First-principles data

1. chalcopyrite ZGP, sheared by +3.38% between the [100] and [001] axes: DFT-PBEsol strain-induced change in total energy 4.641 meV atom⁻¹, shear stress component 2.234 GPa
2. h-boron nitride, sheared by +4.5% between the [0001] and [1$\bar{1}$00] axes: DFT (LDA) strain-induced change in total energy 0.355 meV atom⁻¹, shear stress component 0.284 GPa
3. Ga$_{2}$AlNP$_{2}$ (I$\bar{4}$m2, tetragonal), -3.6% biaxial strain in (001), no Poisson relaxation: rSCAN strain-induced change in total energy 39.74 meV atom⁻¹, mean in-plane stress σ$_{∥}$ (positive = tensile) -11.02 GPa
4. PNO (Cc, monoclinic), (001) biaxial strain, ε = +1%: DFT (LDA) strain-induced change in total energy 0.501 meV atom⁻¹, mean in-plane stress σ$_{∥}$ (positive = tensile) 0.675 GPa
5. MgInGaO4 (R3m), -1% biaxial strain in the (0001) plane: DFT-r2SCAN strain-induced change in total energy 2.192 meV atom⁻¹, mean in-plane stress σ$_{∥}$ (positive = tensile) -3.076 GPa
6. Ni$_{3}$In$_{2}$Ge (P6/mmm, hexagonal), -2.4% biaxial strain in (11$\bar{2}$0), no Poisson relaxation: PET-MAD-S 1.6 (machine-learned potential) strain-induced change in total energy 15.93 meV atom⁻¹, mean in-plane stress σ$_{∥}$ (positive = tensile) -7.026 GPa
7. ferroelectric LiNbO3 (R3c), -1% biaxial strain in the (0001) plane: r²SCAN+rVV10 strain-induced change in total energy 1.578 meV atom⁻¹, mean in-plane stress σ$_{∥}$ (positive = tensile) -2.458 GPa
8. PbSnSeS (Pmm2), +3% biaxial strain in the (100) plane: DFT-PBEsol strain-induced change in total energy 12.98 meV atom⁻¹, mean in-plane stress σ$_{∥}$ (positive = tensile) 2.495 GPa
9. BiSb$_{3}$O$_{8}$ (C2, monoclinic), +3% biaxial strain in (001), no Poisson relaxation: DFT-PBEsol strain-induced change in total energy 18.76 meV atom⁻¹, mean in-plane stress σ$_{∥}$ (positive = tensile) 7.175 GPa
10. titania-II, (001) biaxial strain, ε = -1%: DFT-r2SCAN strain-induced change in total energy 2.410 meV atom⁻¹, mean in-plane stress σ$_{∥}$ (positive = tensile) -3.849 GPa
11. cubic magnesium silicide, (111) biaxial strain, ε = +1%: N12 strain-induced change in total energy 1.849 meV atom⁻¹, mean in-plane stress σ$_{∥}$ (positive = tensile) 1.467 GPa
12. rutile germanium oxide, +2% uniaxial strain parallel to [110]: DFT (LDA) strain-induced change in total energy 4.910 meV atom⁻¹, σ (uniaxial, tension positive) 8.369 GPa